First-principles data

Crystal & Space group & System & Theory & Remark & Result \\
\hline
gaseous Ga(OSiH3)⁻ & - & doublet, anion of: (siloxo)gallium & ωB97X-D3(BJ) & more diffuse functions might bind the anion more; the ion is at best metastable & zero-point vibrational energy (ZPVE) 0.769 eV; harmonic frequency of the softest vibrational mode 71 1/cm; highest harmonic frequency 2169 1/cm \\
wurtzite Al0.75Sc0.25N with Zr on 18.8% of the cation sites and compensating vacancies on 6.25% of the cation sites & - & stress-free, one quasi-random Al24Sc12Zr9N48 cell & HSE06 & - & longitudinal sound velocity v33^D 7.55 km/s \\
sinoite (disilicon dinitride oxide) & - & Re_Si, with the pure elements as reservoirs & r2SCAN with HSE06 band edges & not checked against measurements & formation energy (EF = Eg/2) 6.71 eV; equilibrium charge state for a mid-gap Fermi level 0.00 e \\
reaction 10/3 IrAl(s) + Ir(Me-amd)(CO)2(g) → 2/3 Al2O3(s) + 2 AlN(s) + 13/3 Ir(s) + 15/4 C(s) + 9/4 CH4(g) & - & Me-amd: N,N'-dimethylacetamidinate & r2SCAN+rVV10//rev-vdW-DF2 & this method missed its lab check, putting depositions too far uphill & ΔE_elec of reaction -10.18 eV; ΔG_rxn (200 °C, each gas at 1 bar) -10.16 eV; ΔG_rxn (300 °C, each gas at 1 bar) -10.12 eV; ΔG_rxn (400 °C, each gas at 1 bar) -10.07 eV \\
bare monoclinic ZrO2(-111) & - & C atom (bonded to O and 2 C, and to O of the surface) of intact adsorbed acetylacetone (enol), coverage 0.75 per nm² & HSE06 ΔSCF on r2SCAN+rVV10 geometries & its lab check passed, but had no case like this; at best metastable, as a reacted form is lower & C 1s binding energy (referenced to the vacuum level of the adsorbate-free surface, calibrated to one measured line) 293.10 eV \\
Al3Sc & Pm-3m & I trapped at a vacancy of Sc & r2SCAN+rVV10 on rescaled r2SCAN geometries & not checked against measurements; the small cell strains the interstitial, raising its energy & base-10 logarithm of the number of vacancies per host atom needed to bind half of the iodine atoms at 100 °C -35.3; base-10 logarithm of the number of vacancies per host atom needed to bind half of the iodine atoms at 400 °C -20.0; base-10 logarithm of the number of vacancies per host atom needed to bind half of the iodine atoms at 800 °C -12.9 \\
diffusion of the Ni self-interstitial along the Σ11 (113)[1-10] symmetric tilt grain boundary in fluorite NiSi2 & - & - & r2SCAN & not checked against measurements; the defect's lowest form includes an antisite, and might come apart & [1-10] migration barrier 0.67 eV \\
an isolated pair of neutral P and Lu atoms & - & lowest electronic state found, spin-unrestricted & scalar-relativistic r2SCAN & - & ⟨S²⟩ at 2 Å 0.00; ⟨S²⟩ at 2.2 Å 0.00 \\
antipolar Pbca phase of Hf0.5Zr0.5O2 with Ca substituted on 3.12% of the cation sites and 1.56% of the O sites vacant for charge compensation & - & clamped to the polar phase's (001) plane at -2% biaxial strain, in its own lowest orientation, one quasi-random Zr16Hf15CaO63 cell & r2SCAN & not checked against measurements & energy difference from the polar Pca2_1 film, E − E_film(Pca2_1) -41.8 meV per formula unit \\
substitutional hydrogen on an oxygen site, H_O, in amorphous indium gallium zinc oxide (In:Ga:Zn = 2:3:1) & - & Fermi level at the conduction band minimum, against ½O2 and ½H2 & DD-PBE0 & a learned potential made the glass; not checked against measurements; some of its traps are shallow in r2SCAN, and may ionise in a larger cell & root-mean-square deviation of the formation energy from its site average, charge -1 0.58 eV \\
Zn at the Σ3 (112)[1-10] symmetric tilt grain boundary in fcc Cu & - & substituting for Cu, 1.6 solute atoms per nm² & LAK + Landauer transport & the same calculation in r2SCAN missed its lab check on pure metals' clean boundaries; may not be converged & ΔRA relative to the clean boundary 0.006 fΩ m²; specific resistance 0.115 fΩ m²; mean electron reflectivity 11.5 %; specific Landauer conductance (per unit area) 0.9955 ×10¹⁵ S/m² \\
splitting of adsorbed MoOI3 into adsorbed MoI3 and one oxygen adatom on the silicon-terminated (10-11) plane of hexagonal MoSi2 & - & - & rev-vdW-DF2 & the saddle has no imaginary mode on a rigid slab & molybdenum-oxygen distance in the activated complex (bond being broken) 2.40 Å; q_Bader(ads) at the TS -2.00 e; zero-point energy correction to the forward activation energy -0.02 eV \\
hydroxylated wurtzite ZnO(0001), with 5.6 bridging OH per nm² & - & surface Zn atom (bonded to 4 O, and to N of the adsorbate; 0.7 Å below the adsorbate-free surface's top heavy atom) beside the adsorbed product of the step O-H* + Sn(NMe2)4 → O-Sn(NMe2)3* + HNMe2, coverage 0.92 per nm² & r2SCAN on r2SCAN+rVV10 geometries & the slab has an unscreened polarization field; the product may have lower forms & Zn Bader charge (ground state) 1.34 e; Bader atomic charge q(Zn) in the core-hole final state, hole charge counted 1.88 e \\
AlN(0001) with 75% of the top-layer Al atoms terminated by NH2 and 25% by NH3 & - & etch step *Al + *NH2 + HCl(g) → *Al-Cl + NH3(g) (HCl turning NH2 into NH3), 1.00 nm² cell & HSE06-D3(BJ)//r2SCAN+rVV10 & not checked against measurements; other bonds change too; the polar slab has an unscreened field & reaction energy from separated reactants to separated products 1.03 eV \\
clean silicon (001) 2×1 surface with one phosphorus atom in the nearest like top-layer site not bonded to the site & - & reaction BH3(g) → BH2* + H* (dissociative adsorption) at the two atoms of one dimer (bare Si and bare Si), 2.36 nm² cell & r2SCAN+rVV10 & this method missed its lab check on barriers & activation barrier relative to the adsorbed state 0.07 eV; ETS relative to separated reactants -2.16 eV; backward reaction barrier 0.04 eV \\
bond scission in adsorbed Si3H8 yielding SiH3SiH2SiH2* + H* on the Si/Ti-terminated (131) plane of the C54 polymorph of TiSi2 (Miller indices for a < b < c) & - & - & r2SCAN+rVV10//rev-vdW-DF2 & the same calculation in rev-vdW-DF2 missed its lab check; it probably has a faster way to split & activation energy (Ea) relative to the adsorbed reactant state 0.28 eV; TS energy vs. gas-phase reactant -2.16 eV \\